DFT results

hydroxylated m-HfO2(-111) with 2.3 terminal and 2.3 bridging OH groups per nm², band of the Hf-F stretch of F bonded to Hf and W (mixed with the antisymmetric W-F stretch of F bonded to Hf and W; skeletal bend at W bonded to five F and two O; the lower in wavenumber of 2 such; one mode per cell) at the reacting site after the step O-H* + WF6 → O-WF5* + HF, in-plane cell area of 1.3 nm² by rev-vdW-DF2 (remark: other bonds also changed, which the equation doesn't show; the product may have lower forms) -> avg. bond length (stretching bonds) 2.134 Å
(101) face of α-cristobalite (SiO2) bearing 4.9 single silanols (≡Si–OH) per square nanometre, reaction O-SnI3* + H2O → O-SnI2(OH)* + HI (co-reactant's ligand exchange; following O-H* + SnI4 → O-SnI3* + HI; the grafted Sn is bonded to one O of the surface), in-plane supercell area of 1.63 nm² by HSE06-D3(BJ)//r2SCAN+rVV10 with a ωB97M-V cluster correction (remark: not checked against measurements) -> energy change on reactant adsorption (adsorbed minus separated) -0.80 eV, E_rxn (non-interacting reactants to non-interacting products) 0.72 eV, energy of the adsorbed products relative to the separated reactants, prior to desorption 0.28 eV, desorption energy of the gas-phase product 0.44 eV
3C-SiC in F-43m, Ni on Si's site, 3C polytype, charge 0, spin 1, about Cs symmetry, nucleus: Ni with 4 C at 1.95 to 1.96 Å, part of the defect and with the most spin by DD-PBE0 on HSE06 geometries (remark: transition-metal guests' couplings missed their lab check; the orbital term is left out, and may be large) -> axial nickel-61 hyperfine coupling constant b (convention A∥ = a + 2b) 23.9 MHz